Simulation summary

crystal	system	method	remark	result
(-111) surface of monoclinic HfO2, originally clean, then Cl-substituted (O replaced by 2 Cl, 1.5 per nm²)	recoil ejection of HfCl from the surface, HfCl (bridging ligands included) given a 24.13 eV kick normal to and out of the surface, 6 Hf-O, 1 Hf-Cl and 1 Cl-Hf bonds to the surface, Hf lying 2.49 Å below the top atom, 1.31 nm² lateral cell, 0 K, one MD run, desorbing fragment = kicked atoms with retained ligands, minus any that broke loose	r²SCAN molecular dynamics	-	kinetic energy of the departing fragment along the normal (at 96.6 fs) 8.04 eV; kinetic energy of the departing fragment along the normal (at 115.99 fs) 5.77 eV; kinetic energy of the departing fragment along the normal (at 138.43 fs) 5.24 eV; kinetic energy of the departing fragment along the normal (at 164.83 fs) 4.18 eV; kinetic energy of the departing fragment along the normal (at 191.07 fs) 3.39 eV; kinetic energy of the departing fragment along the normal (at 219.35 fs) 3.50 eV
Si vacancy near the SiO2/4H-SiC(1-100) interface	1.0 Å into the 4H-SiC from interface 1, at a site bonded to 3 C + 1 O, Fermi level at the VBM of 4H-SiC, against Si	HISS	one site in one model; the defect moves or rebonds away from this site; includes a wider rearrangement of the stack; not checked against measurements	formation energy (charge +2) 3.19 eV; formation energy (charge +1) 4.25 eV; formation energy (charge 0) 6.28 eV; formation energy (charge -1) 8.82 eV
initially bare MgO(100), then modified (O replaced by 2 F: 2.8 per nm²)	recoil ejection of Mg from the surface, kick along the outward normal to the Mg atom, which has 4 Mg-F bonds to the surface and is outermost, 1.41 nm² cell at 0 K, one trajectory after a recoil of 16.22 eV	r²SCAN molecular dynamics	-	gain in potential energy (at 46.64 fs) 12.05 eV; gain in potential energy (at 56.58 fs) 12.26 eV
vitreous InGaZnO4	reaction Zn-O + NH3 → Zn-NH2 + H-O of one molecule with one Zn-O bond, at one 1.97 Å bond picked for a low transition state, with the attacked Zn bonded to 5 O, and the leaving O to 2 Zn, 1 Ga and 1 In at angles of 91°, 104° and 148° to the bond	r²SCAN+rVV10	this method missed its lab check on reaction energies; a learned potential made the glass; other bonds change too; the search is unsure in glasses with a metal; the attacked bond doesn't fully break; includes a lasting rearrangement of the glass	free energy of reaction (each gas at 1 bar, 25 °C) 0.26 eV; free energy of reaction (each gas at 1 bar, 400 °C) 0.91 eV; free energy of reaction (each gas at 1 bar, 900 °C) 1.74 eV